DFT results

When gadolinium molybdate (Gd2Mo3O12) in C2/c, no. 15 is calculated with r2SCAN, the vibrational free energy (50 K) is 70 meV/atom, the vibrational free energy (100 K) is 68 meV/atom, the vibrational free energy (200 K) is 57 meV/atom, the vibrational free energy (298 K) is 39 meV/atom, the vibrational free energy (600 K) is -52 meV/atom and the vibrational free energy (1000 K) is -227 meV/atom.
When gadolinium scandium bromide (GdScBr6) in C2, no. 5 is calculated with r2SCAN+rVV10, the mean on site force constant (Gd) is 141 N/m, the mean on site force constant (Sc) is 136 N/m and the mean on site force constant (Br) is 67 N/m.